crystal; symmetry; theory; magnetic moment per atom [μ_B/atom]
Ca2BeMnO5; Cmc21; r2SCAN+U; 0.33
Cr3Co3B4; Amm2; r2SCAN; 0.27
YSc3Hf; Pmma; r2SCAN; 0.00
Ba2MnO3; C2/c; r2SCAN+U; 0.00
Sr3MnSi2O8; P-3m1; r2SCAN+U; 0.00
Pu3F8; Pm-3m; r2SCAN+U; 1.45
Ca2MnSbO6; P21/m; r2SCAN+U; 0.00
Co2Ni3; R-3m; r2SCAN; 1.17
GdCdSn2; P4/mmm; r2SCAN; 0.00
Co5Rh; Amm2; r2SCAN; 1.66
Sr6MgGa2; Immm; r2SCAN; 0.12
C24H26N4Ni2O16; P-1; r2SCAN+rVV10; 0.00
Ca2TiWO6; P21/c; r2SCAN+U; 0.00
Cu3B2P2O9(HPO4)(OH)2; Cc; r2SCAN+U; 0.04
Na2Cu2Si4O11·2H2O; P-1; r2SCAN+U; 0.00
Rb2ZnPd3F12; C2/m; r2SCAN; 0.00
TlNpO2(CO3); P63/mmc; r2SCAN+U; 0.00
SrFe2O4; P21/m; r2SCAN+U; 0.00
Li2Tl2PuSe4; C2/m; r2SCAN+rVV10; 0.00
Eu5O4(SeO3)2Br3; C2/m; r2SCAN; 1.50
Li4FeAlO6; C2; r2SCAN+U; 0.00
KNpO3; Pnma; r2SCAN; 0.40
SrVTeO6; P-31c; r2SCAN; 0.00
V3Si2O5(OH)4; P31m; r2SCAN+U+rVV10; 0.00